compound & space group & case & method & remark & surface formation energy [J m-2] \\
\hline
zincblende gallium bismuthide(110) surface & F-43m & slab thickness = 11.2 Å & MACE-MPA-0 (machine-learned potential) & - & 0.30 \\
CsKS & F-43m & (110) surface, 8.2 Å film & PBE+D3(BJ) & doubtful: it includes the strain energy of another functional's geometry & 0.29 \\
Al1 Ga1 S3(001) surface & C2/m & slab thickness = 20.6 Å & PBE & - & 0.56 \\
BeGeAs2 & R3m & (11-20) surface, 7.6 Å film & WC & doubtful: it includes the strain energy of another functional's geometry & 0.90 \\
scheelite-type silver perrhenate(001) surface & - & slab thickness = 14.5 Å & PW91 & doubtful: it includes the strain energy of another functional's geometry & 0.21 \\
LaY & P63/mmc & (10-10) surface, 12.7 Å film & PBEsol & doubtful: it includes the strain energy of another functional's geometry & 0.95 \\
V1 Zn3(111) surface & Pm-3m & slab thickness = 8.7 Å & AM05 & - & 2.37 \\
Li2 O2 Pd1(010) surface & Immm & slab thickness = 7.6 Å & PBE & - & 0.61 \\